DFT results

With r²SCAN, we obtain for Fr2TlZrOF5 in I4mm a volume of 21.9 Å³ per atom.

With r²SCAN, we obtain for Cs2PdPoO6 in P-3m1 a mean electron effective mass of 3.50 electron masses.

With r²SCAN shifted to the HSE06 gap, we obtain for Zr3Ni4Bi2Sb2 in I-42m a refractive index at long wavelengths of 4.23, an electronic permittivity of 17.9, a refractive index at 589 nm of 5.45, a birefringence at long wavelengths of 0.091, a birefringence at 589 nm of 0.065 and an onset of direct absorption at 1 per μm of 1.33 eV.

Calculations on Ho4RuBr5 in P42/nnm with r²SCAN+rVV10 shifted to the HSE06 gap (remark: 4f levels left out) yield a calculated onset above band gap of 0.21 eV, an onset of direct absorption at 10 per μm of 1.50 eV, a direct absorption at 589 nm of 27 per μm and an efficiency of an ideal solar cell 0.5 μm thick by direct absorption of 22.0 %.